When the BaNiGa2(11-20) surface in R-3m, rhombohedral (film 8.3 angstroms in thickness) is calculated with HSE06 hybrid DFT (remark: doubtful), the density of states within about 0.2 eV of the Fermi level is 0.728 states/eV per atom.
We ran r2SCAN+D3(BJ) on the Ta2NbW3(010) surface in Cmmm, orthorhombic (film 13.6 angstroms in thickness) and found that its density of states within about 0.2 eV of the Fermi level is 0.798 states/eV per atom.
When the (0001) surface of Ta2Co3Au2 in R-3m (13.3 Å film) is calculated with BEEF-vdW, the density of states within about 0.2 eV of the Fermi level is 0.814 states/eV per atom, the spin polarisation near the Fermi level is -17.83 % and the largest spin moment on one atom is 1.195 μB.
When the Co3Al2B2(100) surface in Cmmm, orthorhombic (film 5.8 angstroms in thickness) is calculated with r2SCAN meta-GGA (remark: doubtful: the cells may differ in a second way, such as a distortion that only some of them made, so their differences needn't come from the stated change), the density of states within about 0.2 eV of the Fermi level is 0.507 states/eV per atom and the spin polarisation near the Fermi level is -3.98 %.